Simulation summary

Compound; Space group; Functional; Excess of the least direct gap over the band gap by DD-r2SCANH [eV]
MoSb2O6; P-1; DD-r2SCANH with spin-orbit coupling; 0.00
Cd2Rb2O3; P2_1/c; DD-r2SCANH with spin-orbit coupling; 0.00
IrCsO4; C2/c; DD-r2SCANH with spin-orbit coupling; 0.01
Lu3AlO6; R3; DD-r2SCANH with spin-orbit coupling; 0.03
Mg5Ca3Si4O16; Pm; DD-r2SCANH; 0.00
Lu2CI2; P-3m1; DD-r2SCANH with spin-orbit coupling; 0.95
Sr3CaS4; R-3m; DD-r2SCANH with spin-orbit coupling; 0.62
sulvanite NbCu3Te4; P-43m; DD-r2SCANH with spin-orbit coupling; 0.55
rhombohedral BaTiO3; R3m; DD-r2SCANH with spin-orbit coupling; 0.31
BeRb2F4; Pnma; DD-r2SCANH with spin-orbit coupling; 0.00
CdNa2O2; C2/c; DD-r2SCANH with spin-orbit coupling; 0.02
BaLuCuSe3; Cmcm; DD-r2SCANH with spin-orbit coupling; 0.29